Compound	System	Theory	Remark	⁶⁷Zn principal hyperfine coupling constant (smallest in magnitude) [MHz]	Principal component of A(⁶⁷Zn) with the second-largest absolute value [MHz]	⁶⁷Zn principal hyperfine coupling constant (largest in magnitude) [MHz]
zinc oxide (ZnO)	Ag replacing Zn (Ag_Zn), charge +1, spin 1, about Cs symmetry, nucleus: Zn with 4 O at 1.95 to 2.01 Å, 3.41 Å from the atom with the most spin, mean of 2 alike	HSE06 hybrid DFT	the isotropic part lacks core polarization	-5.03	-5.47	-7.14